ωB97M-V//r2SCAN+rVV10 run on amorphous HfO2 surface bearing 6.7 OH groups per nm², reaction [C8H17S]* + Hf(NMe2)4 → NMe2* + [C8H17S]Hf(NMe2)3 (Hf(NMe2)4 = tetrakis(dimethylamido)hafnium) at a full inhibitor layer of 1-octanethiol (bound by OctSH + OH* → C8H17S* + H2O; 4.2 per nm²), less one molecule per cell,, 1.19 nm² cell (remark: not checked against measurements; from a constrained structure, not a true saddle; one patch of a glass that a learned potential made; the products lie above the transition state) finished: transition-state energy (relative to the separated reactants) = -0.55 eV